| Formula | Space group | Theory | Energy relative to the I4/m phase [meV per atom] |
|---|---|---|---|
| Ba₂TlNbO₆ (barium thallium niobium oxide) | No. 225 | r2SCAN meta-GGA | 3.27 |